Simulation summary

We ran TASK on r²SCAN+rVV10 geometries on 2H-WS2 (P63/mmc) with Ta on 3.12% of the W sites (5.7×10²⁰ cm⁻³) (bulk layered crystal, periodic array of neutral dopants, at the undoped r2SCAN+rVV10 lattice, no spin-orbit coupling) (remark: not checked against measurements) and found that its folding-corrected band slope dE/dk at the Fermi surface relative to the undoped band's is 0.99, its unfolded spectral weight at the Fermi level is 82 %, its Ta band character at EF is 5.5 % and its percentage contribution of the replaced atom to the undoped band at the Fermi level is 2.1 %.
When InGaZnO₄ (R3m) containing 3.1×10²¹ cm⁻³ of Zr_Ga defects (25% of Ga sites) (ordered uncharged dopants in a crystal with separate gallium and zinc layers, r2SCAN-optimized lattice of the undoped material, spin-orbit effects ignored) is calculated with TASK on r²SCAN geometries (remark: not checked against measurements), the folding-corrected band slope dE/dk at the Fermi surface relative to the undoped band's is 1.03, the unfolded spectral weight at the Fermi level is 89 %, the Zr band character at EF is 2.1 % and the percentage contribution of the replaced atom to the undoped band at the Fermi level is 4.8 %.
When β-Ga₂O₃:Sc (C2/m) with [Sc] = 3.2×10²¹ cm⁻³ (8.33% of the Ga sites) (r2SCAN cell dimensions of the dopant-free crystal, periodic neutral dopants on 6-coordinate sites with O ligands, spin-orbit effects excluded) is calculated with HSE06 on r²SCAN geometries (remark: not checked against measurements), the conduction band velocity normalized to the undoped band's at the level one electron per dopant would reach (corrected for the dopant array's band folding) is 0.96, the unfolded conduction band (CB) weight at the Fermi level for an electron density equal to the dopant density is 92 %, the Sc character of the CB (at EF for 1 e⁻ per dopant) is 3.1 % and the replaced-atom character of the undoped conduction band at the energy corresponding to a filling of one electron per dopant is 4.1 %.
We ran LAK on r²SCAN geometries on 3C-SiC:Sb (F-43m, 1.56% of Si sites, [Sb] = 7.6×10²⁰ cm⁻³) (neutral dopants arranged periodically, fixed undoped r2SCAN cell, without spin-orbit interaction) (remark: not checked against measurements) and found that its folding-corrected band slope dE/dk at the Fermi surface relative to the undoped band's is 1, its unfolded spectral weight at the Fermi level is 99 %, its Sb band character at EF is 4.9 % and its percentage contribution of the replaced atom to the undoped band at the Fermi level is 1.2 %.
We ran TASK on r²SCAN geometries on 3C-SiC:As (F-43m, 1.56% of C sites, [As] = 7.6×10²⁰ cm⁻³) (neutral dopants arranged periodically, fixed undoped r2SCAN cell, without spin-orbit interaction) (remark: not checked against measurements) and found that its folding-corrected band slope dE/dk at the Fermi surface relative to the undoped band's is 1.01, its unfolded spectral weight at the Fermi level is 90 %, its As band character at EF is 1.8 % and its percentage contribution of the replaced atom to the undoped band at the Fermi level is 0.4 %.
When SnO₂ (P42/mnm) with a substitutional silicon concentration of 1.7×10²¹ cm⁻³ (6.25% of the tin positions) (neutral dopants arranged periodically, fixed undoped r2SCAN cell, without spin-orbit interaction) is calculated with LAK on r²SCAN geometries (remark: not checked against measurements), the conduction band velocity normalized to the undoped band's at the level one electron per dopant would reach (corrected for the dopant array's band folding) is 0.99, the unfolded conduction band (CB) weight at the Fermi level for an electron density equal to the dopant density is 97 %, the Si character of the CB (at EF for 1 e⁻ per dopant) is 1.3 % and the replaced-atom character of the undoped conduction band at the energy corresponding to a filling of one electron per dopant is 3.4 %.
When SiGe (F-43m) with Bi on 0.926% of the Ge sites (2.2×10²⁰ cm⁻³) (ordered alloy, periodic array of neutral dopants, at the undoped r2SCAN lattice, no spin-orbit coupling) is calculated with r2SCAN (remark: not checked against measurements), the folding-corrected band slope dE/dk at the Fermi surface relative to the undoped band's is 0.90, the unfolded spectral weight at the Fermi level is 94 %, the Bi band character at EF is 3.4 % and the percentage contribution of the replaced atom to the undoped band at the Fermi level is 0.5 %.
When InGaZnO4 (R3m) with Zr on 11.1% of the Zn sites (1.4×10²¹ cm⁻³) (crystal with Ga and Zn in separate layers, periodic array of neutral dopants, at the undoped r2SCAN lattice, no spin-orbit coupling) is calculated with r2SCAN (remark: not checked against measurements), the folding-corrected band slope dE/dk at the Fermi surface relative to the undoped band's is 1, the unfolded spectral weight at the Fermi level is 96 %, the Zr band character at EF is 0.9 % and the percentage contribution of the replaced atom to the undoped band at the Fermi level is 1.1 %.